Compound; Space group; System; Theory; Remark; Result
S2SnTe2Ti; C2, no. 5; -; r²SCAN; -; lowest optical phonon at the zone centre (negative if imaginary) 25.83 cm⁻¹
ordered HfCl2I0.5Br1.5; P1, no. 1; -; GAM; doubtful: it includes the strain energy of another functional's geometry; energy of mixing from HfCl2Br2 and HfCl2I2 in the P2/c structure 0.664 meV/atom
GaK2Se6Tl; Cm, no. 8; -; HSE; -; calculated smallest direct gap 0.755 eV
LiS2Tl; P-4m2, no. 115; -; PBEsol+D3(BJ); -; energy of formation -0.73 eV per atom
ordered CdSe0.5Te0.5; I-42d, no. 122; -; r²SCAN; doubtful; static permittivity 10.6
BaPd2Sn2; C2/m, no. 12; +1.6% uniaxial strain parallel to [100]; HSE; -; volume 25.5 Å³ per atom
Ca3ZnAl3Ge2; P-62m; -; GGA-PBEsol; -; volume 20.3 Å³ per atom
Ag2HgSiS2Se2; C2; -; HSE; -; energy of formation -0.40 eV per atom